Computed values

Crystal	System	Method	Remark	Result
•Ga≡N3 defect near the interface of Si3N4 on polar-face Al0.25Ga0.75N	0.6 Å into the Al0.25Ga0.75N from interface 1, the metal face, (0001), of Al0.25Ga0.75N against Si3N4, total charge 0, reaction: Ga• + HF → Ga-F + H	LC-ωPBE	one path at one site in one model; a carrier stays in the bands, so the reacting atoms have another charge; not checked against measurements	ΔE_rxn (separated reactants → separated products) -0.44 eV
bare Cu2O(111)	C atom (bonded to 3 H and Si; one of 3 alike) of intact adsorbed SiMe3(NMe2), coverage 0.81 per nm²	r2SCAN on r2SCAN+rVV10 geometries	another termination may be more stable; the surface is metastable, as it has a lower form	Bader effective charge of carbon in the ground state -0.71 e; final-state Bader charge of C, including the core-hole charge -1.45 e; core-hole-induced increase in the adsorbate's Bader electron count (overestimates CT) 0.12; range (max − min) of C 1s shifts over like atoms in the initial-state approximation 0.35 eV